Calculated properties

DFT (PBEsol) gives the (001) surface plane of RbNa2AuO2 (Pnnm) (10.1 Å film) an electron affinity of 2.0 eV.
HISS predicts that the (100) surface plane of Sc2In3 (P4/m) (17.7 Å film) has a calculated band gap of 0.0 eV.
HSE06 hybrid DFT gives the (100) surface of NbVB (I4/mmm) (8.2 Å film) a density of states within about 0.2 eV of the Fermi level of 0.538 states/eV per atom.
HSE06 hybrid DFT gives the (010) surface of Bi2Te2Se (P21/m) (10.8 Å film) a mean distance to the nearest neighbour of 2.816 Å, a distance between the film's outermost nuclei of 10.08 Å and a shortest distance between two atoms of 2.619 Å.